{"compound": "La2Ir4Sn3Sb", "space_group": "P-4m2", "system": "119Sn Mössbauer spectrum", "method": "r2SCAN", "⟨δ⟩ relative to CaSnO3 or SnO2 [mm/s]": 1.52}
{"compound": "In9Ga2Sn", "space_group": "#123", "method": "r2SCAN", "N(EF) with SOC [per eV per atom]": 0.43}
{"compound": "Y7P3", "space_group": "#186", "method": "r2SCAN+rVV10", "volume [Å3/atom]": 25}
{"compound": "Tl2C2O4", "space_group": "#14", "method": "HSE06", "calculated energy gap [eV]": 4.0}
{"compound": "KLiNpBr6", "space_group": "P-31c", "method": "r2SCAN+rVV10 shifted to the HSE06 gap", "optical absorption edge at 1 μm⁻¹ (direct transitions only) [eV]": 3.23, "calculated optical absorption onset relative to Eg [eV]": 0.05, "optical absorption edge at 10 μm⁻¹ (direct transitions only) [eV]": 3.82, "direct absorption coefficient at 589 nm [per μm]": 0.00, "maximum theoretical PV efficiency for a 0.5-micrometer-thick absorber (direct absorption only) [%]": 1.1}
{"compound": "(H3O)K2UO2(C2O4)2(HSeO3)·H2O", "space_group": "#2", "method": "r2SCAN+U", "mean K Bader volume [Å3]": 20.4, "mean U Bader volume [Å3]": 14.5, "mean H Bader volume [Å3]": 1.5, "mean C Bader volume [Å3]": 5.2, "mean O Bader volume [Å3]": 17.9, "mean Se Bader volume [Å3]": 17.6}
{"compound": "Li2CoGeS4", "space_group": "#7", "method": "r2SCAN", "bulk modulus B [GPa]": 46}
{"compound": "PaC2", "space_group": "#139", "method": "r2SCAN", "plasma frequency [eV]": 5.46, "Fermi velocity vF (rms) [×10⁵ m/s]": 4.39, "figure of merit ρ0λ [×10⁻¹⁶ Ω m²]": 8.01, "minimum plasma energy ħω_p [eV]": 4.49, "highest plasma frequency ωp in any direction [eV]": 7.01, "resistivity scaling figure of merit ρλ for the best axis [×10⁻¹⁶ Ω m²]": 5.46}